DFT results

Compound & Space group & System & Method & Remark & Formation enthalpy [eV] \\
\hline
YPt$_2$Cu & P4/mmm & neutral Y-on-Pt antisite defect (YPt), 32 atoms per supercell, pure elements as reference & DFT-r2SCAN & - & 2.4 \\
Sc$_6$SnSe$_5$ & C2/m & neutral Se vacancy (VSe) (site 3 of 3), 36 atoms per supercell, pure elements as reference & BEEF-vdW & doubtful: it includes the strain energy of another functional's geometry & 3.6 \\
Sn$_4$S$_3$Se$_3$Te$_2$ & Pm & neutral Sn vacancy (VSn) (next to 2 S and 4 Se), 24 atoms per supercell, pure elements as reference & SOGGA11 & doubtful: it includes the strain energy of another functional's geometry & 4.5 \\
WV$_3$SeTe$_7$ & R3m & neutral vanadium vacancy ($\mathrm{Vac_{V}}$) (site 2 of 3), 36 atoms per supercell, pure elements as reference & rVV10 & doubtful: the cells may differ in a second way, such as a distortion that only some of them made, so their differences needn't come from the stated change & 1.8 \\
Hf$_2$RhAu$_3$ & P4mm & neutral Rh-on-Au antisite defect (RhAu) (next to 5 Au and 5 Hf), 24 atoms per supercell, pure elements as reference & optB88-vdW & doubtful: it includes the strain energy of another functional's geometry & -0.6 \\
MgLaSb$_2$ & P4/nmm & neutral La interstitial ($\mathrm{La_{i}}$), 64 atoms per supercell, pure elements as reference & DFT-r2SCAN & doubtful & 1.9 \\
InAl$_3$PAs$_3$ & Pmm2 & neutral P-on-In antisite defect (PIn), 32 atoms per supercell, pure elements as reference & DFT-r2SCAN & - & 2.6 \\
Sr$_4$Bi$_2$Sb & I-42d & neutral Sr interstitial ($\mathrm{Sr_{i}}$), 28 atoms per supercell, pure elements as reference & DFT-r2SCAN & - & 0.3 \\
Pb$_6$STe$_5$ & P-1 & neutral interstitial Cu ($\mathrm{Cu_{i}}$), 24 atoms per supercell, pure elements as reference & DFT-r2SCAN & - & 1.3 \\
Ge3Si5 & P-4m2 & neutral Si vacancy (next to 4 Si), 32-atom cell, Ge-rich & DFT-PBEsol & - & 3.3 \\
dinickel boride (Ni$_2$B) & Fm-3m & neutral Ni vacancy (VNi), 24-atom cell, B-rich growth conditions & DFT-PBEsol & - & 1.4 \\
MgY$_3$Sc$_3$Se$_8$ & R-3m & neutral Sc interstitial ($\mathrm{Sc_{i}}$), 30 atoms per supercell, pure elements as reference & MACE-MPA-0 (machine-learned potential) & - & -0.3 \\
HfZr$_3$S$_4$Se$_4$ & P3m1 & neutral S vacancy (VS) (next to 1 Hf and 2 Zr), 36 atoms per supercell, pure elements as reference & r2SCAN+SOC & doubtful: it includes the strain energy of another functional's geometry & 3.7 \\
ZrSiC$_2$ & P3m1 & neutral C vacancy (VC) (4-fold site), 36 atoms per supercell, pure elements as reference & DFT-PBEsol & - & 0.5 \\
hafnium germanate (HfGeO$_4$) & C2/c & neutral O interstitial ($\mathrm{O_{i}}$), 24 atoms per supercell, pure elements as reference & optB86b-vdW & doubtful: it includes the strain energy of another functional's geometry & 2.2 \\
AgPbBr$_3$ & Pm & neutral Pb vacancy (VPb), 35 atoms per supercell, pure elements as reference & DFT-r2SCAN & - & 3.6 \\
BaCa$_2$Ti$_2$H$_{14}$ & I4/mmm & neutral H vacancy (VH) (4-fold site), 38 atoms per supercell, pure elements as reference & AM05 & doubtful: it includes the strain energy of another functional's geometry & 0.8 \\
Ga$_6$P$_3$As$_2$Sb & Pm & neutral Ga vacancy (VGa) (site 1 of 6), 24 atoms per supercell, pure elements as reference & DFT (LDA) & doubtful: it includes the strain energy of another functional's geometry & 3.7 \\
Hf$_4$ZnInC$_2$ & P-6m2 & neutral Zn-on-Hf antisite defect (ZnHf) (site 1 of 2), 32 atoms per supercell, pure elements as reference & DFT-PBEsol & - & 3.3 \\
TiNbW2Al12 & Pmmm & neutral tungsten-on-aluminum antisite defect (site 1 of 6), 32-atom cell, chemical potentials of the pure elements & DFT-PBEsol & - & 1.1 \\
Ca$_2$ScRh$_7$P$_3$ & I-4m2 & neutral P vacancy (VP) (4-fold site), 26 atoms per supercell, pure elements as reference & DFT-r2SCAN & - & 3.2 \\
Y$_5$ZrSb$_6$ & C2/m & neutral Y interstitial ($\mathrm{Y_{i}}$), 36 atoms per supercell, pure elements as reference & DFT-HSE06 & doubtful: it includes the strain energy of another functional's geometry & 2.9 \\
Mg7TiH16 & Fm-3m & neutral Ti interstitial, 24-atom cell, from the pure elements & BLYP & doubtful: it includes the strain energy of another functional's geometry & 1.7 \\
CaMgIn & Pnma & neutral Ca vacancy (VCa), 24 atoms per supercell, pure elements as reference & DFT-HSE06 & doubtful: it includes the strain energy of another functional's geometry & 2.3 \\
ordered Ga$_{0.25}$Al$_{0.75}$Sb & Pmm2 & neutral Ga-on-Al antisite defect (GaAl) (site 1 of 2), 32 atoms per supercell, pure elements as reference & PBEsol+D3(BJ) & doubtful: it includes the strain energy of another functional's geometry & -0.1 \\
ordered Ge$_{0.25}$Si$_{0.75}$ & Pmmn & neutral Si vacancy (VSi) (next to 1 Ge and 3 Si), 32-atom cell, Si-rich growth conditions & PET-MAD-S 1.6 (machine-learned potential) & - & 3.8 \\
MoCr$_2$ & Fd-3m & neutral Mo-on-Cr antisite defect (MoCr), 24-atom cell, Mo-rich growth conditions & SCAN & doubtful: it includes the strain energy of another functional's geometry & 0.7 \\
PtCu2Al & I-4m2 & neutral Pt vacancy, 32-atom cell, from the pure elements & DFT-HSE06 & doubtful: it includes the strain energy of another functional's geometry & 2.5 \\
Ti$_7$Nb$_3$Ga$_3$Sb$_3$ & P-62m & neutral Sb vacancy (VSb), 32 atoms per supercell, pure elements as reference & OFR2 & doubtful: it includes the strain energy of another functional's geometry & 3.6 \\
GeSi11 & R3 & neutral H interstitial, 48-atom cell, Si-rich & DFT-HSE06 & doubtful: it includes the strain energy of another functional's geometry & 1.8 \\
ordered W$_{1.5}$Mo$_{1.5}$Ni & P4mm & neutral Ni vacancy (VNi) (next to 8 Mo and 4 W), 32 atoms per supercell, pure elements as reference & r2SCAN+rVV10 & - & 3.1 \\
Pt$_7$Cu$_5$ & Pmm2 & neutral Pt vacancy (VPt) (site 5 of 5), 36-atom cell, Cu-rich growth conditions & r2SCAN+SOC & doubtful: it includes the strain energy of another functional's geometry & 1.2 \\